[B2GP-PLYP-D3(BJ)//ωB97X-D3(BJ)] gas-phase dissociative electron attachment e⁻ + SnMe3(dmp) → SnMe3⁻ + dmp, dmp: 3-dimethylaminopropyl (remark: not checked against measurements): 0 K thermochemical limit for the reaction = 1.36 eV